First-principles data

crystal & space group & system & method & remark & result \\
\hline
AlBAs2 & P-4m2 & biaxially strained by -3% in the (100) plane, cell otherwise fixed & LDA & - & calculated band gap 0.19 eV \\
Ga2Sb2SeSTe4 & P2/m & - & HSE06+D3(BJ) & - & E_form -0.23 eV per atom \\
MgVO3 & Cmcm & uniaxial ε_[001] = -3%, ε⊥ = 0 & r2SCAN+SOC & - & largest local spin magnetic moment μ_spin 1.010 Bohr magnetons; maximum magnitude of the site-projected orbital moment 0.010 Bohr magnetons \\
LiAu2SbS4 & I-4 & on the lattice of LiAg2SbS4 & HSE06 & - & calculated smallest direct gap 0.908 eV \\
Ca3PBr3 & Pm-3m & - & r2SCAN+D3(BJ) & without LO-TO splitting & highest phonon wavenumber at q = 0 (without LO–TO splitting) 235 cm^-1 \\
CsRb3AuICl2 & Pm & - & PBEsol & - & calculated smallest direct gap 3.233 eV \\
Na2AcYTeS3 & Pm & - & r2SCAN & - & average bond length from S to its 6 closest atoms 2.981 Å; average bond length from Te to its 6 closest atoms 3.156 Å \\
LuHfN & P-6m2 & - & HSE06 & - & frequency of the lowest Γ-point optical mode (negative values denote imaginary frequencies) 56.62 cm^-1 \\
RhNiP & F-43m & - & WC & - & volume per atom 12.8 A^3/atom \\
SrMgTl2Cl6 & R-3 & - & DSH & - & calculated smallest direct gap 6.784 eV \\
Ni3O8 & R-3 & - & r2SCAN & not the ground state & unit-cell edge length a 6.613 Å; unit-cell parameter c 7.950 Å; density ρ 5.031 g cm⁻³; average distance from each atom to its closest neighbor 1.565 Å \\
La2Y2PSbBi2 & P2/m & -1.2% (100) biaxial strain & PET-MAD-S 1.6 (machine-learned potential) & - & volume per atom 31.1 A^3/atom \\
Cd4SeTe3 & Cmmm & - & LDA & without LO-TO splitting & highest phonon wavenumber at q = 0 (without LO–TO splitting) 140 cm^-1 \\
YAuZnAl2 & I4mm & - & HSE06 & - & frequency of the lowest Γ-point optical mode (negative values denote imaginary frequencies) 87.42 cm^-1 \\
LaCu2Zn3 & P6/mmm & - & r2SCAN+SOC & - & volume per atom 16.8 A^3/atom \\
CsKLi2S2 & P4mm & - & PBEsol & - & bulk modulus B0 21 GPa \\